compound & case & functional & remark & result \\
\hline
the reaction RhI2* → RhI* + I* on Rh(111) & - & rev-vdW-DF2 & this method missed its lab check; the saddle has no imaginary mode on a rigid slab & E$_a$ from the adsorbed reactant 0.36 eV \\
isomerization of the cyclic adsorbate cyclo[CCCH(O)CHCHCH]* to ring-opened CCHCHCHCH(C)O* on Ru(10$\bar{1}$5) & - & rev-vdW-DF2 & this method missed its lab check & E$_a$ from the adsorbed reactant 0.67 eV \\
the reaction SiCl2I2* → SiCl2I* + I* on Si-terminated CoSi2(111) & - & optB88-vdW//rev-vdW-DF2 & the same calculation in rev-vdW-DF2 missed its lab check & E$_a$ from the adsorbed reactant 0.44 eV; apparent activation energy relative to the gas-phase reactant -0.27 eV \\
H atom transfer from adsorbed CH$_3$C to the Al-terminated θ-CuAl$_2$(001) surface, leaving CH$_2$C* & - & RPBE//rev-vdW-DF2 & the surface itself rearranges & E$_a$ from the adsorbed reactant 1.46 eV \\
HCOOH* → HCO* + OH* on Mo(110) precovered with 5.3 Br atoms/nm² & 1.12 nm² cell & optB88-vdW//rev-vdW-DF2 & the same calculation in rev-vdW-DF2 missed its lab check on clean surfaces' barriers; the layer rearranges into a higher form than its reference, and a lower one may exist & E$_a$ from the adsorbed reactant 0.26 eV; E$_a$ of the reverse step, with the products adsorbed apart as the reference 1.64 eV; TS energy shift, covered minus clean surface, gas-referenced 0.72 eV \\
surface reaction pentane-2,4-dionate(a) → CH$_3$C(O)CHC(CH$_2$)O(a) + H(a) over Ni/Si-terminated NiSi(111) & acac: acetylacetonate & optB88-vdW//rev-vdW-DF2 & the same calculation in rev-vdW-DF2 missed its lab check & E$_a$ from the adsorbed reactant 0.78 eV \\
reaction Ti(CH3CH(CH3)O)4(NH2)* → Ti(CH3CH(CH3)OH)(CH3CH(CH3)O)3(NH)* on N/Ti-terminated TiN(100) & - & rev-vdW-DF2 & this method missed its lab check & E$_a$ from the adsorbed reactant 1.60 eV \\
the reaction Al(N(CH3)2)2(CH3O)* → Al(N(CH3)2)(CH3O)* + N(CH3)2* on Al-terminated Al3Ta(110) & - & RPBE//rev-vdW-DF2 & - & E$_a$ from the adsorbed reactant 0.80 eV; apparent activation energy relative to the gas-phase reactant -0.91 eV \\
cleavage of the N,N'-dimethylacetamidinate ligand from adsorbed AlH$_2$(Me-amd) on Al/Rh-terminated RhAl(110) (both fragments remaining adsorbed) & Me-amd: N,N'-dimethylacetamidinate & rev-vdW-DF2 & this method missed its lab check; only an estimate, as no saddle converged; further bonds break past the saddle & E$_a$ from the adsorbed reactant 1.92 eV; apparent activation energy relative to the gas-phase reactant -1.48 eV \\
elementary step CHCO* + * → CHC* + O* on Ni(111) & - & optB88-vdW//rev-vdW-DF2 & the same calculation in rev-vdW-DF2 missed its lab check & E$_a$ from the adsorbed reactant 1.70 eV \\
the reaction CHNH2* → CNH2* + H* on Si-terminated NiSi2(111) & - & rev-vdW-DF2 & this method missed its lab check & E$_a$ from the adsorbed reactant 1.48 eV \\
elementary step CH$_4$* → CH$_3$* + H* on CH$_3$-precovered Ir(111) (7.8 CH$_3$/nm²) & 1.03 nm² cell & r²SCAN+rVV10//rev-vdW-DF2 & the same calculation in rev-vdW-DF2 missed its lab check on clean surfaces' barriers; the barrier may be too high, as the path starts above the reactants' lowest state & E$_a$ from the adsorbed reactant 1.58 eV; E$_a$ of the reverse step, with the products adsorbed apart as the reference 0.70 eV; apparent activation energy relative to the gas-phase reactant 1.45 eV; TS energy shift, covered minus clean surface, gas-referenced 1.14 eV \\
reaction Ni(EtCp)2* → Ni(cyclo[C(CHCH3)CHCHCHCH])(EtCp)* + H* on Al/Ni-terminated NiAl(110) & - & r²SCAN+rVV10//rev-vdW-DF2 & the same calculation in rev-vdW-DF2 missed its lab check & E$_a$ from the adsorbed reactant 1.11 eV; apparent activation energy relative to the gas-phase reactant 0.09 eV \\
P2* ⟶ 2 P* on RuAl(100) with Al termination & - & RPBE//rev-vdW-DF2 & - & E$_a$ from the adsorbed reactant 0.14 eV \\
surface reaction CH$_3$CH$_2$CH$_2$CH_ads → CH$_3$CH$_2$CH$_2$C_ads + H_ads on Al$_3$Sc(111), Al/Sc termination & - & RPBE//rev-vdW-DF2 & - & E$_a$ from the adsorbed reactant 1.29 eV \\
SiHCH$_2$CHCH$_2$* → CH$_2$CHCH$_2$* + SiH* over the Si-terminated (011) facet of IrSi (b < a < c) & - & RPBE//rev-vdW-DF2 & - & E$_a$ from the adsorbed reactant 0.29 eV \\
Mo(OH)* ⟶ Mo* + OH* dissociation on the Si-terminated (110) facet of Mo$_5$Si$_3$ & - & RPBE//rev-vdW-DF2 & an earlier saddle may be higher & E$_a$ from the adsorbed reactant 1.19 eV \\
Ta(NH$_2$)Br$_3$* → TaBr$_3$* + NH$_2$* on TaN(10$\bar{1}$1) (ε phase, N-term.) & - & r²SCAN+rVV10//rev-vdW-DF2 & the same calculation in rev-vdW-DF2 missed its lab check; an earlier saddle may be higher; further bonds break past the saddle & E$_a$ from the adsorbed reactant 0.73 eV \\
dissociation of Mo((CH$_3$)$_3$CNH)(NH$_2$)* into Mo(NH$_2$)* and (CH$_3$)$_3$CNH* on Mo/N-terminated β-Mo$_2$N(001) & - & rev-vdW-DF2 & this method missed its lab check; the program warned about an electronic state & E$_a$ from the adsorbed reactant 1.05 eV \\
the reaction SiHCH3* → SiCH3* + H* on Cu(111) & - & optB88-vdW//rev-vdW-DF2 & the same calculation in rev-vdW-DF2 missed its lab check & E$_a$ from the adsorbed reactant 0.25 eV \\
Al(N(CH$_3$)$_2$)(Cp)* → Al(Cp)* + N(CH$_3$)$_2$* on Al/Co-terminated CoAl(110) & - & RPBE//rev-vdW-DF2 & - & E$_a$ from the adsorbed reactant 0.94 eV \\
reaction SiCH3* → CH3* + Si* on Co/Si-terminated CoSi(100) precovered with 7.7 O per nm² & 1.17 nm² cell & rev-vdW-DF2 & this method missed its lab check on clean surfaces' barriers; the surface itself rearranges; the layer rearranges into a lower form than its reference; the layer has a lower arrangement that the search missed; counts from the reactant's rearranged layer & E$_a$ from the adsorbed reactant 1.43 eV; E$_a$ of the reverse step, with the products adsorbed apart as the reference 1.21 eV \\
cleavage of hydrogen from surface-bound C$_2$H$_5$, with CH$_3$CH and H both staying adsorbed, on C54-TiSi$_2$(111) terminated by silicon & - & r²SCAN+rVV10//rev-vdW-DF2 & the same calculation in rev-vdW-DF2 missed its lab check & E$_a$ from the adsorbed reactant 0.92 eV \\